Formula; System; Method; Remark; Arrhenius activation energy for desorption of the gaseous product at 250 °C [eV]; log10 A (s⁻¹) for desorption of the gaseous product at 250 °C; Common logarithm of k_des in s⁻¹ for the volatile product at 250 °C
clean (0001) surface of ruthenium; "reaction [C4H9N]H* + Hf(NMe2)4 → [C4H9N]Hf(NMe2)3* + HNMe2 (Hf(NMe2)4 = tetrakis(dimethylamido)hafnium) at a full inhibitor layer of butylamine (bound by BuNH2 → C4H10N* + ½ H2; 2.5 per nm²), surface cell area 1.57 nm², p = 10 Pa"; transition-state theory on r2SCAN+rVV10; "not checked against measurements; the separated products may be too high; with estimated vibrations"; 0.56; 18.1; 12.7